Simulation summary

Calculations on the reaction Sn (adatom) + Sb (top layer) → Sn (top layer) + Sb (adatom) (an adatom's exchange into the top layer) on clean Si(001)-2×1 terminated by a monolayer of Sb (periodic surface cell, 2.36 nm²) with transition-state theory on r2SCAN+rVV10 (remark: not checked against measurements; a spin crossing wasn't calculated; the path was followed in a higher electronic state) yield a log₁₀ of the first-order rate constant for barrier crossing at 400 °C, in s⁻¹ of 4.4, a log₁₀ of the first-order rate constant for barrier crossing at 600 °C, in s⁻¹ of 6.2, a log₁₀ of the first-order rate constant for barrier crossing at 800 °C, in s⁻¹ of 7.4 and a log₁₀ of the first-order rate constant for barrier crossing at 1000 °C, in s⁻¹ of 8.2.
Calculations on an O atom (bonded to 2 In, 1 Ga and 1 Zn; to 1 In, 1 Ga and 1 Zn without the defect; 2.99 Å from the defect) at interstitial H (charge +1; as a hydroxyl; nearest metals In at 2.6 Å, In at 2.7 Å, In at 2.8 Å, Ga at 2.8 Å and In at 2.9 Å) in amorphous In-Ga-Zn oxide (In:Ga:Zn = 3:1:2) with LAK on r2SCAN geometries (remark: such values missed their lab check; a learned potential made the glass) yield a ¹⁷O QCC (C_Q) of -3.27 MHz.
With PW6B95-D3(BJ)//ωB97X-D3(BJ), we obtain for the reactant complex of the gas-phase reaction HfCpCl3 + Si(NH2)(OSiH3)3 → Hf(NHSi(OSiH3)3)Cl3 + CpH (singlet; second reactant: a molecular model of an amino group on oxide; surface modeled: silicon oxynitride) (remark: not checked against measurements) a ΔH_298 with respect to the isolated reactants of -106.7 kJ/mol.
With r2SCAN+rVV10, we obtain for Hf(MeCp)2Me(OMe) adsorbed on amorphous Si2N2O with 1.7 NH2, 3.4 OH and 3.4 NH per nm² (undissociated, 0.85 molecules/nm²) (remark: one small patch, and a learned potential made the glass; the surface is metastable, as it has a lower form) a min. d(H···O), H-bond with surface N-H as the donor of 1.95 Å, a largest Hf-C bond length change, adsorbed minus free molecule of -0.026 Å, a largest Hf-O bond length change, adsorbed minus free molecule of 0.018 Å and a largest C-O bond length change, adsorbed minus free molecule of 0.011 Å.
With rev-vdW-DF2, we obtain for Si2H6 adsorbed on Si-terminated C54-TiSi2(111) precovered with 3.7 N(CH3)2 per nm² (1.36 nm² cell) (remark: an adsorbed state may be short-lived; it may split as it lands) a r_max(Si–H), adsorbate-internal bonds of 1.50 Å and a silicon–silicon bond length in the adsorbate of 2.35 Å.
Calculations on the reaction O-H* + HfI4 → O-HfI3* + HI at a full inhibitor layer of ethanol (bound by EtOH + OH* → C2H5O* + H2O; 5.9 per nm²) on a-HfO2 slab with 6.7 surface OH per nm² (1.19 nm² supercell, gas pressure 10 Pa) with transition-state theory on HSE06-D3(BJ)//r2SCAN+rVV10 (remark: not checked against measurements; a lower path may exist; an unconfirmed saddle; one patch of a glass that a learned potential made; the separated products may be too high; with estimated vibrations) yield a log10(r_net / s⁻¹) per site at 150 °C, competing reactions neglected of 3.6, a log10(r_net / s⁻¹) per site at 250 °C, competing reactions neglected of 2.7 and a log10(r_net / s⁻¹) per site at 350 °C, competing reactions neglected of 2.0.
Calculations on lone lithium atom on a free-standing one-layer 1H-MoSe2 membrane with a small pore of two neighbouring missing Se columns with r2SCAN+rVV10 (remark: this method missed its lab check) yield a binding energy at the global-minimum site with respect to the free atom, positive if bound of 3.09 eV, a transition-state energy relative to the isolated atom, for passage through the sheet of -1.79 eV, an adsorption energy at the most stable site relative to bulk Li, negative if more stable than the bulk of -1.47 eV, a transition-state energy of through-layer migration, bulk lithium as reference of -0.17 eV, an energy of the most strongly bound site measured from the adatom state on the pristine sheet of -1.49 eV and a transition-state energy of through-layer migration, adatom on the pristine layer as reference of -0.19 eV.
Calculations on the gas-phase dissociative ionization e⁻ + Hf(SMe)4 → Hf(SMe)3 + SMe⁺ + 2 e⁻ with B2GP-PLYP-D3(BJ)//ωB97X-D3(BJ) (remark: not checked against measurements) yield an Eth (thermochemical, 0 K) of 13.27 eV.